Simulation summary

Q: What does PBEsol give for SrC2 [P2]?
A: The net spin moment is 0.00 Bohr magnetons per atom.

Task: estimate the r²SCAN result for Ga3 Si2 Ti1 [Pmm2].
Answer: net spin moment 0.00 Bohr magnetons per atom